Computed values

At the optB88-vdW//rev-vdW-DF2 level, CH3CH2OH* dissociation to CH2CH2OH* + H* on CH3/Ru(0001) with 5.9 CH3 species/nm² (supercell area of 1.02 nm²) (remark: the same calculation in rev-vdW-DF2 missed its lab check on clean surfaces' barriers; it binds differently on the clean surface) shows a coverage-induced shift of the transition-state energy from its clean-surface value, both relative to the gas phase of 0.34 eV. At the optB88-vdW//rev-vdW-DF2 level, the reaction Ir(MeCp)(chd)* → Ir(MeCp)* + chd* on Ir(111) precovered with 5.6 NH per nm² (1.61 nm² cell, chd: 1,3-cyclohexadiene) (remark: the same calculation in rev-vdW-DF2 missed its lab check on clean surfaces' barriers; the layer has a lower arrangement that the search missed; the search may have missed a lower arrangement of the layer; a lower path, on which other bonds change too, may exist; the clean surface's value is doubtful; DFT didn't follow the whole path; it binds differently on the clean surface) shows a coverage-induced shift of the transition-state energy from its clean-surface value, both relative to the gas phase of 0.43 eV.